* Pd6CuAu2Zn3 [Cmmm, No. 65]: MACE-MPA-0 (machine-learned potential) bulk modulus B0 140 GPa
* Hg2Cd3S4Se [R3m]: PET-OMat-S (machine-learned potential) atomic volume 27 Å3/atom
* NiSnF6 [R-3, No. 148], ε_[0001] = -2%, uniaxial: hybrid DFT (HSE06) (remark: without LO-TO splitting) highest phonon wavenumber at q = 0 (without LO–TO splitting) 640 cm-1
* Sn2GePb5 [Pm, No. 6]: DFT (r2SCAN) atomic volume 38 Å3/atom
* Co2SbAsS2 [P21], +2% uniaxial strain along [001]: DFT (r2SCAN) energy difference ΔE with respect to the unstrained lattice 5.367 meV per atom, applied uniaxial stress (σ > 0 for tension) 5.439 GPa
* Be2Zn2STe3 [Pmm2, No. 25]: BLYP+D4 atomic volume 23 Å3/atom
* TiCoPtAl [F222, No. 22]: PBEsol+DMFT largest screened d-shell local moment in the paramagnetic phase 0.285 Bohr magnetons, largest instantaneous d-shell magnetic moment 1.578 Bohr magnetons, m*/m_band 1.358
* BaAg3Si [I4mm, No. 107]: DFT (r2SCAN) ΔHf -0.2 eV atom⁻¹
* RuAg4 [R-3m, No. 166], fixed RuPt4 cell: DFT (r2SCAN) frequency of the lowest Γ-point optical mode (negative values denote imaginary frequencies) 58.01 cm-1
* dinickel boride (Ni2B) [I4/mcm, No. 140], at 1.5 GPa: AM05 density of states within about 0.2 eV of the Fermi energy 0.607 states/eV per atom
* Ba3MgO4 [R-3c, No. 167]: r2SCAN+D4 static dielectric constant κ 28
* Te4Sb3AsCl4 [Cm, No. 8], (001) biaxial strain, ε = -3%: rVV10 lattice parameter along the a axis 12.27 Å, lattice parameter b 8.105 Å, c 9.382 Å, ρ_calc 4.921 g/cm³, mean nearest-neighbor separation 2.788 Å, smallest first-neighbour distance of tellurium 2.735 Å
* In3PSb2 [I-4m2, No. 119]: hybrid DFT (HSE06) frequency of the lowest Γ-point optical mode (negative values denote imaginary frequencies) 41.91 cm-1
* Ba2Lu2O5 [Ima2, No. 46]: DFT-PBEsol atomic volume 17 Å3/atom
* r-BN [R3m], +1.5% uniaxial strain along [11-20]: r2SCAN+rVV10 energy difference ΔE with respect to the unstrained lattice 5.213 meV per atom, applied uniaxial stress (σ > 0 for tension) 12.89 GPa
* In2Ga2Al2SbAs5 [P1, No. 1]: hybrid DFT (HSE06) frequency of the highest optical mode at Γ in the computed cell 357.9 cm-1, mixing enthalpy with respect to Cc InGaAlAs3 and Cc InGaAlSb3 7.790 meV per atom